DFT results

formula, space group, system, functional, remark, result
CeAl, -, "(110) film, about 9 Å thick, with La for the outermost Ce", PBEsol, -, density of states N(E) averaged over approximately EF ± 0.2 eV 2.348 states/eV per atom; degree of spin polarisation around EF 43.61 %; largest local spin magnetic moment μ_spin 0.665 Bohr magnetons
(100) Pt4Ni3Ga surface, I4/mmm, 3.8 Å slab, HSE06, "doubtful: the cells may be in different spin or electronic states, so their differences needn't come from the stated change", density of states N(E) averaged over approximately EF ± 0.2 eV 0.271 states/eV per atom; degree of spin polarisation around EF -24.56 %; largest local spin magnetic moment μ_spin 1.389 Bohr magnetons
HfFe6Sn6, P6/mmm, "(10-11) surface, 4.1 Å film", mBEEF, not the ground state, density of states N(E) averaged over approximately EF ± 0.2 eV 0.476 states/eV per atom; degree of spin polarisation around EF -2.91 %; largest local spin magnetic moment μ_spin 2.850 Bohr magnetons
Ir8In, I4/mmm, "(100) surface, 8.2 Å film", LDA, -, density of states N(E) averaged over approximately EF ± 0.2 eV 1.466 states/eV per atom
(100) Cd4FeOSe4 surface, I-4, 18.1 Å slab, PBEsol, -, density of states N(E) averaged over approximately EF ± 0.2 eV 0.414 states/eV per atom; degree of spin polarisation around EF -97.24 %; largest local spin magnetic moment μ_spin 3.229 Bohr magnetons
Cu2PSe4, I-42m, "(101) surface, 4.8 Å film", HSE06, -, density of states N(E) averaged over approximately EF ± 0.2 eV 0.483 states/eV per atom
Pt2AgB, R3m, "(11-20) surface, 6.0 Å film", r2SCAN, doubtful, density of states N(E) averaged over approximately EF ± 0.2 eV 0.250 states/eV per atom
(100) In4GaTe5 surface, Immm, 8.6 Å slab, PBEsol, doubtful: this method may have relaxed the cell to another structure than the given one, density of states N(E) averaged over approximately EF ± 0.2 eV 0.468 states/eV per atom